Within HSE06 on r2SCAN geometries, a Ga atom (bonded to 4 O; 3.61 Å from the defect) at an O vacancy holding one H (charge -1; as H on metal; the missing O was bonded to 3 In and 1 Ga; nearest metals In at 1.6 Å, In at 1.8 Å, In at 2.2 Å, Zn at 3.5 Å and Ga at 3.6 Å) in amorphous-phase InGaZnO₄ (remark: such values missed their lab check; a learned potential made the glass; metals trap two of the electrons, and in HSE06 such forms are almost never as stable as charge +1) is found to have a ⁷¹Ga quadrupolar coupling constant C_Q of -12.7 MHz.
The reaction aniline → NHPh* + H* (by N-H scission, opening one of the surface's Si-O bonds) on methylated a-SiO₂ (SiOCH model) with 2.8 Si-CH₃ and 1.4 OH per nm² (1.45 nm² cell) was studied in r2SCAN+rVV10 (remark: one patch of a glass that a learned potential made; the slab may have a lower form), where its d(H–O) of the new bond in the product equals 0.97 Å and its d(N–Si) of the new bond in the product equals 1.70 Å.